{"formula": "CuAuCo", "sg": "P3m1", "case": "external pressure of 5 GPa", "xc": "DFT-PBE", "volumetric strain [%]": -2.966}